According to BEEF-vdW, Ag substituting for Hg in MgHgO2 (R-3m) (1 in 13) has a net spin magnetization integrated over the cell of 0.999 Bohr magnetons and a largest local magnetic moment (spin contribution) of 0.191 Bohr magnetons.
According to rVV10, v_Ga× (site 1 of 8) in Ga₈Se₃S₅ (P1, triclinic) (32 atoms per supercell) (remark: doubtful: the moment doesn't fit the electron count, so bands are partly filled on this k-mesh) has a net spin magnetization integrated over the cell of 0.872 Bohr magnetons and a largest local magnetic moment (spin contribution) of 0.079 Bohr magnetons.
According to DFT-LDA, v_S× (site 1 of 5) in a sheet of Sn₄GeS₅Se₅ (30 atoms per supercell) (remark: doubtful: the moment doesn't fit the electron count, so bands are partly filled on this k-mesh) has a net spin magnetization integrated over the cell of 0.667 Bohr magnetons and a largest local magnetic moment (spin contribution) of 0.133 Bohr magnetons.
At the DFT-LDA level, In substituting for Mo in MoO3-II (P21/m) (1 in 8) shows a net spin magnetization integrated over the cell of 3.001 Bohr magnetons and a largest local magnetic moment (spin contribution) of 0.860 Bohr magnetons.
At the DFT (PBEsol) level, Si substituting for Mo in wolframite-type NiMoO4 (P2/c) (1 in 4) (remark: not the ground state) shows a net spin magnetization integrated over the cell of 6 Bohr magnetons and a largest local magnetic moment (spin contribution) of 1.305 Bohr magnetons.
According to DFT (PBEsol), I_Te (site 3 of 3) in VAg₃Te₄ (Pmn2₁, orthorhombic) (sublattice concentration 1/16) has a net spin magnetization integrated over the cell of 1 Bohr magnetons and a largest local magnetic moment (spin contribution) of 0.980 Bohr magnetons.
At the HLE17 level, Te_Cd× (next to 2 Se and 2 Te) in Hg₂Cd₂SeTe₃ (Amm2, orthorhombic) (32 atoms per supercell) shows a net spin magnetization integrated over the cell of 2.001 Bohr magnetons and a largest local magnetic moment (spin contribution) of 0.698 Bohr magnetons.
According to r2SCAN meta-GGA, Al_Sn in beta-SnWO₄ (sublattice concentration 1/4) has a net spin magnetization integrated over the cell of 1 Bohr magnetons and a largest local magnetic moment (spin contribution) of 0.228 Bohr magnetons.
According to r2SCAN+rVV10, S_Se in a sheet of chromium selenide bromide (sublattice concentration 1/12) has a net spin magnetization integrated over the cell of 36 Bohr magnetons and a largest local magnetic moment (spin contribution) of 3.030 Bohr magnetons.
According to DFT (PBEsol), Br substituting for O (4-fold site) in bridgmanite (MgSiO3) (Pnma) (1 in 24) (remark: doubtful) has a net spin magnetization integrated over the cell of 0.228 Bohr magnetons and a largest local magnetic moment (spin contribution) of 0.011 Bohr magnetons.
At the DFT (PBEsol) level, v_O× (site 3 of 4) in ZnGd₂O₄ (C2/m, monoclinic) (28 atoms per supercell) shows a net spin magnetization integrated over the cell of 56 Bohr magnetons and a largest local magnetic moment (spin contribution) of 6.854 Bohr magnetons.
At the r2SCAN meta-GGA level, Co_Ge in chalcopyrite magnesium germanium arsenide (sublattice concentration 1/10) shows a net spin magnetization integrated over the cell of 3 Bohr magnetons and a largest local magnetic moment (spin contribution) of 2.063 Bohr magnetons.